DFT results

LAK + Landauer transport run on Si-terminated fluorite CoSi2(111) / 4 atomic planes of hcp Ru(0001) / Si-terminated fluorite CoSi2(111) junction, listed from the bottom up, matched at 7:13:7 surface cells, strained by up to 1.3%, each crystal's close-packed rows turned from the last one's by 5° then 5°, the two leads aligned (remark: the same calculation in r2SCAN missed its lab check on sharp joins of pure metals; an idealized interface) finished: specific resistance = 2.87 fΩ m², mean electron reflection probability = 70.2 %, Landauer conductance per area = 0.2447 ×10¹⁵ S/m²
LAK + Landauer transport run on Σ67 (972)[-111] symmetric tilt grain boundary in fcc Rh (remark: the same calculation in r2SCAN missed its lab check) finished: specific resistance = 0.346 fΩ m², mean electron reflection probability = 44.6 %, Landauer conductance per area = 1.291 ×10¹⁵ S/m²
PBEsol + Landauer transport run on Σ57 (774)[1-10] symmetric tilt grain boundary in bcc W (remark: the same calculation in r2SCAN missed its lab check) finished: specific resistance = 1.45 fΩ m², mean electron reflection probability = 57.1 %, Landauer conductance per area = 0.3944 ×10¹⁵ S/m²
LAK + Landauer transport run on Σ21 (111) twist grain boundary in fcc Al (remark: the same calculation in r2SCAN missed its lab check) finished: specific resistance = 0.289 fΩ m², mean electron reflection probability = 28.3 %, Landauer conductance per area = 0.9823 ×10¹⁵ S/m²
r2SCAN + Landauer transport run on Σ5 (430)/(100)[001] asymmetric tilt grain boundary in bcc Ta (remark: this method missed its lab check) finished: specific resistance = 0.783 fΩ m², mean electron reflection probability (incident from the (430) grain) = 57.2 %, mean electron reflection probability (incident from the (100) grain) = 58.3 %, Landauer conductance per area = 0.7374 ×10¹⁵ S/m²
r2SCAN + Landauer transport run on junction of two Cu3Au-type Al3Sc(111) electrodes separated by a layer of O with an areal density of 15 atoms nm⁻², listed from the bottom up, close-packed rows parallel, the two leads twinned (remark: this method missed its lab check on sharp joins of pure metals; an idealized interface; a lower structure may exist) finished: specific resistance = 56.5 fΩ m², mean electron reflection probability = 96.9 %, Landauer conductance per area = 0.01715 ×10¹⁵ S/m²
r2SCAN + Landauer transport run on D022 Al3Ti(112) / 4 atomic planes of hcp Ru(0001) / D022 Al3Ti(112) junction, listed from the bottom up, matched at 3:13:3 surface cells, strained by up to 2.6%, each crystal's close-packed rows turned from the last one's by 19° then 19°, the two leads twinned (remark: this method missed its lab check on sharp joins of pure metals; an idealized interface; it has moments that may be an artifact) finished: specific resistance = 2.76 fΩ m², mean electron reflection probability = 58.7 %, Landauer conductance per area = 0.2130 ×10¹⁵ S/m²
LAK + Landauer transport run on 24.7° [110] asymmetric tilt grain boundary (-6 6 5)/(-7 7 1) in fcc Cu (remark: the same calculation in r2SCAN missed its lab check; a lower structure may exist; may depend on the cell's size) finished: specific resistance = 0.230 fΩ m², mean electron reflection probability (incident from the (-6 6 5) grain) = 18.7 %, mean electron reflection probability (incident from the (-7 7 1) grain) = 22.8 %, Landauer conductance per area = 0.9021 ×10¹⁵ S/m²